When Nb2VS6 (#8) is calculated with r2SCAN+rVV10 (remark: doubtful: it includes the strain energy of another functional's geometry), the energy of mixing ΔE_mix (reference states: NbS2 and VS2, both in space group R3m) is -7.739 meV per atom.